Computed values

PBEsol predicts that the band of the Si-O stretch of O bonded to B and Si (mixed with the B-O stretch of OH bonded to B and Hf; one mode per cell) at the reacting site after the step B-O-H* + HfCl4 → B-O-HfCl3* + HCl (earlier: BCl3 binds at O-H and loses Cl as HCl, then H2O replaces the grafted group's Cl with OH, releasing HCl (twice)) on α-cristobalite SiO2(101) surface with 4.9 single silanol groups per nm² (1.6 nm² supercell) (remark: not checked against measurements; the product may have lower forms) has an infrared band strength per cell for out-of-plane polarisation of 1.3 km/mol.
PBEsol predicts that the band of the Si-H stretch of SiH bonded to three Si (5 modes per cell) at the reacting site before the step Si-H* + MoOCl4 → Si-MoOCl3* + HCl on Si(100)-(2×1)-H phase with all dimers doubly occupied as H–Si–Si–H (1.2 nm² supercell) (remark: not checked against measurements) has an infrared band strength per cell for out-of-plane polarisation of 68 km/mol.
PBEsol predicts that the band of the bend of OH bonded to three La (the 2nd highest in wavenumber of 3 such; one mode per cell) at the reacting site before the step O-HfCl3* + H2O → O-HfCl2(OH)* + HCl (earlier: HfCl4 binds at O-H and loses Cl as HCl) on hydroxylated hexagonal La2O3(0001), with 10.0 OH per nm² (1.2 nm² cell) (remark: not checked against measurements; one of several forms of this termination; less sure, as it couples to atoms that were held; rough, from few k-points) has a per-cell infrared absorption intensity summed over x and y in the surface plane of 290 km/mol.
PBEsol gives the band of the bend of CH bonded to two C and Ru (mixed with the C-C stretch of CH bonded to two C and Ru; the 3rd highest in wavenumber of 6 such; 3 modes per cell) at the reacting site after the step RuCp2 → C10H9Ru* + H* (RuCp2 dissociates at a C-H bond of a ring) on pristine Ru(0001) slab (1.0 nm² supercell) (remark: not checked against measurements; the product may have lower forms) an infrared band strength per cell for out-of-plane polarisation of 0.5 km/mol.
rev-vdW-DF2 predicts that the band of the bend of CH bonded to two C (the 5th highest in wavenumber of 6 such; 3 modes per cell) at the reacting site after the step RuCp2 → Ru(C5H5)* + C5H5* on pristine Al(111) slab (1.1 nm² supercell) (remark: not checked against measurements; the product may have lower forms) has an infrared band strength per cell for out-of-plane polarisation of 0.2 km/mol.
PBEsol gives the band of the bend of OH bonded to two Al (mixed with the Si-O stretch of O bonded to two Al and Si; the higher in wavenumber of 2 such; 7 modes per cell) at the reacting site before the step O-SiMe3* + ZnEt2 → O-ZnEt* + SiMe3Et (earlier: SiMe3(NMe2) binds at O-H and loses NMe2 as HNMe2) on hydroxylated α-Al2O3(0001), with 15.3 bridging OH per nm² (1.4 nm² cell) (remark: not checked against measurements; rough, from few k-points) a per-cell infrared absorption intensity summed over x and y in the surface plane of 1300 km/mol.
rev-vdW-DF2 gives the band of the Ga-O stretch of O bonded to Ga and Si (mixed with the antisymmetric Si-Cl stretch of Cl bonded to Si; Si-Cl stretch of Cl bonded to Si; one mode per cell) at the reacting site after the step O-H* + Si2Cl6 → O-Si(SiCl3)Cl2* + HCl (SiCl3 = trichlorosilyl) on amorphous InGaZnO4 with 6.9 OH/nm² (1.2 nm² supercell) (remark: not checked against measurements; one small patch, and a learned potential made the glass; the product may have lower forms) an infrared band strength per cell for out-of-plane polarisation of 51 km/mol.
r2SCAN+rVV10 gives the band of the Mo-O stretch of O bonded to Mo and Zr (the lower in wavenumber of 2 such; one mode per cell) at the reacting site after the step MoO2Cl2 → MoO2Cl* + Cl* on clean monoclinic ZrO2(-111) surface (1.3 nm² supercell) (remark: not checked against measurements; the product may have lower forms) an infrared band strength per cell for out-of-plane polarisation of 21 km/mol.
PBEsol gives the band of the Ge-H stretch of GeH bonded to three Si (one mode per cell) at the reacting site after the step O-H* + MoO2Cl2 → O-MoO2Cl* + HCl on Si0.5Ge0.5(100) with every dimer's Si capped by OH and its Ge by H, the OH groups on alternate sides of the row (1.2 nm² supercell) (remark: not checked against measurements; one random arrangement of the alloy; the product may have lower forms) an infrared band strength per cell for out-of-plane polarisation of 13 km/mol.
r2SCAN+rVV10 predicts that the band of the Ir-C stretch of CH3 bonded to Ir (one mode per cell) at the reacting site before the step Me* + H* → CH4 (earlier: CH4 dissociates at a bond to H) on pristine Ir(111) slab (1.0 nm² supercell) (remark: not checked against measurements) has an infrared band strength per cell for out-of-plane polarisation of 0.1 km/mol.
PBEsol gives the band of the symmetric C-H stretch of CH3 bonded to Si (3 modes per cell) at the reacting site after the step O-H* + SiMe3(NMe2) → O-SiMe3* + HNMe2 on Ge(100)-(2×1), with one OH and one H on each dimer, and every OH on the same side of the row (1.3 nm² cell) (remark: not checked against measurements; the product may have lower forms) an infrared band strength per cell for out-of-plane polarisation of 1.5 km/mol.
PBEsol gives the band of the antisymmetric C-H stretch of CH2 bonded to C and Ga (mixed with the antisymmetric C-H stretch of CH3 bonded to C; one mode per cell) at the reacting site after the step O-H* + GaEt3 → O-GaEt2* + C2H6 on hydroxylated monoclinic HfO2(-111) slab carrying 2.3 bridging and 2.3 terminal OH groups per square nanometer (1.3 nm² supercell) (remark: not checked against measurements; the product may have lower forms) an infrared band strength per cell for out-of-plane polarisation of 0.4 km/mol.
PBEsol gives the band of the symmetric Hf-Cl stretch of Cl bonded to Hf (one mode per cell) at the reacting site after the step O-H* + HfCl4 → O-HfCl3* + HCl on β-Si3N4(0001) with surface densities of 6.0 nm⁻² for OH and 6.0 nm⁻² for NH (1.5 nm² supercell) (remark: not checked against measurements; the product may have lower forms; less sure, as it couples to atoms that were held) an infrared band strength per cell for out-of-plane polarisation of 5.6 km/mol.
PBEsol gives the band of the O-H stretch of hydrogen-bonded OH bonded to Si (11 modes per cell) at the reacting site before the step O-H* + HfCl4 → O-HfCl3* + HCl on 4H-SiC(0001) with 1 ML of OH atop the surface Si atoms (1.0 nm² supercell) (remark: not checked against measurements; an idealized termination; rough, from few k-points) a per-cell infrared absorption intensity summed over x and y in the surface plane of 4900 km/mol.
rev-vdW-DF2 gives the band of the C-H stretch of CH2 bonded to C and three Mo (the higher in wavenumber of 2 such; one mode per cell) at the reacting site after the step Et* → CH2=CH2* + H* (earlier: Et is adsorbed alone) on pristine Mo(110) slab (1.1 nm² supercell) (remark: not checked against measurements; the product may have lower forms) an infrared band strength per cell for out-of-plane polarisation of 0.0 km/mol.
r2SCAN+rVV10 gives the band of the antisymmetric Ti-N stretch of N bonded to Mo and five Ti (the lower in wavenumber of 2 such; one mode per cell) at the reacting site after the step MoO2Cl2 → MoO2Cl* + Cl* on bare TiN(100) (1.2 nm² cell) (remark: not checked against measurements; the product may have lower forms) an infrared band strength per cell for out-of-plane polarisation of 0.0 km/mol.
r2SCAN+rVV10 predicts that the band of the bend of CH bonded to two C and Co (mixed with the C-C stretch of CH bonded to two C and Co; the 4th highest in wavenumber of 6 such; 2 modes per cell) at the reacting site after the step CoCp(CO)2 → Co(C5H5)(CO)* + CO* on pristine Rh(111) slab (1.0 nm² supercell) (remark: not checked against measurements; the product may have lower forms) has an infrared band strength per cell for out-of-plane polarisation of 0.5 km/mol.
PBEsol gives the band of the C-H stretch of CH3 bonded to N (the highest in wavenumber of 6 such; one mode per cell) at the reacting site after the step Hf(NMe2)4 → Hf(NMe2)3* + NMe2* on bare AlN(10-10) (0.9 nm² cell) (remark: not checked against measurements; the product may have lower forms; rough, from few k-points) a per-cell infrared absorption intensity summed over x and y in the surface plane of 3.5 km/mol.